DFT results

| Crystal | Space group | System | Method | Result |
|---|---|---|---|---|
| Ba1 In1 O8 Rh3 Sr1 | R3m | - | HSE | heat of formation -1.6 eV per atom |
| Mg2 S1 Te1 | P3m1 | - | HSE | computed smallest direct gap 2.376 eV |
| SrZrCu2Zn2 | P-3m1 | on the lattice of SrZrPt2Zn2 | r²SCAN | phonon-limited basal-plane resistivity at 300 K 28.44 micro-ohm cm; e-ph resistivity at 300 K (I ∥ c) 199.3 micro-ohm cm; e-ph coupling constant 0.611; 300 K electron mean free path 3.865 nm |
| Mn1 Na1 Sb1 | P4/nmm | uniaxial [100] strain of -1.5%, laterally clamped | r²SCAN+rVV10 | net magnetization 0.0 Bohr magnetons per atom |